formula, symmetry, functional, theoretical bandgap energy [eV]
ordered Mg0.6Zn0.4S, No. 166, GW (G0W0 from r2SCAN), 2.84